First-principles data

We ran HSE06 ΔSCF on r2SCAN+rVV10 geometries on a surface Si atom (bonded to 3 Si, and to S of the adsorbate; 0.4 Å below the adsorbate-free surface's top heavy atom; one of 2 alike) beside intact adsorbed SF4 on bare Si(100), with buckled dimers (p(2×2)) (coverage 0.85 per nm²) (remark: its lab check passed, but had no case like this; at best metastable, as a reacted form is lower) and found that its Si 2p3/2 BE (vs. E$_{vac}$ of the adsorbate-free surface, one-point calibration to experiment) is 104.33 eV and its Si 2p3/2 binding energy shift relative to the substrate peak is 0.04 eV.